First-principles data

r2SCAN run on alpha-aluminum oxide, Si–O complex (Si_Al–O_i), charge +1, C1 symmetry, local vibrational mode: the highest of 2, an asymmetric O-O-Si stretch finished: share of the mode's kinetic energy (on the defect's O) = 0.57, share of the mode's kinetic energy (on an O 1.41 Å from the defect's O) = 0.33, share of the mode's kinetic energy (on the defect's Si) = 0.08, angle of the motion from the c axis (for the defect's O) = 75 degrees
r2SCAN run on GaN (P63mc) with P on 6.25% of the N sites (2.7×10²¹ cm⁻³), periodic array of neutral dopants, at the undoped r2SCAN lattice, no spin-orbit coupling (remark: not checked against measurements) finished: number of free carriers per dopant in the host's bands = 0.00
rev-vdW-DF2 run on outward diffusion of H at the ferromagnetic Ni(100) surface, initial state: most stable subsurface site down to 2.15 Å, final state: most stable surface site, 1.8 H atoms nm⁻² (remark: this method missed its lab check) finished: overall barrier (without zero-point energy) = 0.32 eV, zero-point correction to the barrier = 0.03 eV, rate prefactor (300 °C) = 8e+12 s⁻¹
r2SCAN+rVV10 run on hydrogenated amorphous SiC with 42 atomic percent hydrogen (simulated as Si40C44H60), reaction Si-CH3 + H2S → Si-SH + CH4 of one molecule with one Si-CH3 bond, at one 1.85 Å bond picked for a low transition state, with the attacked Si bonded to 4 C, and the leaving C to 3 H and 1 Si at angles of 105°, 111° and 116° to the bond, before the molecule comes (remark: the glass is a bond-switching model) finished: Bader charge of the attacked Si = 2.78 e, Bader charge of the leaving C = -0.76 e